r2SCAN run on amorphous InGaZnO4 quenched at 270 K/ps, O atom (bonded to 3 In and 1 Ga; 3.07 Å from the defect) at interstitial H (charge +1; as a hydroxyl; nearest metals Zn at 2.4 Å, In at 2.6 Å, Ga at 2.6 Å, In at 2.8 Å and In at 2.9 Å) (remark: not checked against measurements; a learned potential made the glass; without the cell's charged background, about 0.2 eV higher per unit of positive charge; with the core hole its sign may differ) finished: initial-state ΔBE(O 1s) vs. the O mean in the defect-free film = 0.02 eV, O 1s binding energy shift in the initial-state approximation, relative to the same atom without the defect = 0.00 eV